| Compound | System | Theory | Remark | Result |
|---|---|---|---|---|
| vacant O site near the boundary between non-crystalline HfO$_2$ and non-crystalline Al$_2$O$_3$ | 4-coordinated site (all Hf) in amorphous HfO$_2$, 5.2 Å away from interface 2 | TASK | one site in one model; a lower structure may be missing; the same calculation in HSE06 missed its lab check | defect level (+2/0) above E$_V$ of a-HfO$_2$ 3.44 eV |
| interstitial H atom in the vicinity of the a-HfO$_2$/a-SiO$_2$ interface | within amorphous SiO$_2$, 2.3 Å off interface 2, attached to 1 O in charge state q = +1, to 1 Si in charge state q = -1 | HISS | one site in one model; not converged with the cell's size; its depth differs with its charge; the same calculation in HSE06 missed its lab check | defect level (+1/-1) above E$_V$ of a-HfO$_2$ 4.35 eV |